{"formula": "BiPrRa2O6", "sg": "R-3, no. 148", "xc": "r2SCAN", "volume [Å^3/atom]": 17.5}
{"formula": "Al3Hf2", "sg": "Fdd2, no. 43", "xc": "r2SCAN", "reflectance at 450 nm [%]": 48, "reflectance at 550 nm [%]": 51, "reflectance at 633 nm [%]": 53, "reflectance at 650 nm [%]": 53}
{"formula": "Dy3TbLi4Te8", "sg": "R-3m, no. 166", "xc": "r2SCAN+rVV10 shifted to the HSE06 gap", "n∞": 2.78, "high-frequency relative permittivity": 7.73, "refractive index at a wavelength of 589 nm": 3.18, "zero-frequency electronic birefringence Δn(0)": 0.135, "birefringence at 589 nm": 0.271, "E_onset (direct absorption, α = 1/μm) [eV]": 2.77}
{"formula": "Au2PtLa2", "sg": "C2/m, no. 12", "xc": "r2SCAN", "average Bader charge of La [e]": 1.60, "average Bader charge of Pt [e]": -1.12, "average Bader charge of Au [e]": -1.04}
{"formula": "Cu6BaP2", "sg": "P4/mmm, no. 123", "xc": "r2SCAN", "dip position in the reflection spectrum [nm]": 430, "reflectance at the dip [%]": 35}
{"formula": "Mo4W2TaTi2", "sg": "C2/m, no. 12", "xc": "r2SCAN", "Ti 3d orbital occupancy per atom": 2.8, "barycentre of the filled part of the Ti 3d band referenced to the Fermi energy [eV]": -1.48, "Ta 5d orbital occupancy per atom": 4.0, "barycentre of the filled part of the Ta 5d band referenced to the Fermi energy [eV]": -2.25, "W 5d orbital occupancy per atom": 5.0, "barycentre of the filled part of the W 5d band referenced to the Fermi energy [eV]": -2.30}
{"formula": "SnSc3N", "sg": "Cmmm, no. 65", "xc": "r2SCAN", "dip position in the reflection spectrum [nm]": 440, "reflectance at the dip [%]": 37}
{"formula": "Sc2Ba2Sb2P", "sg": "I4/mmm, no. 139", "xc": "r2SCAN+rVV10", "reflectance at 450 nm [%]": 40, "reflectance at 550 nm [%]": 38, "reflectance at 633 nm [%]": 37, "reflectance at 650 nm [%]": 37}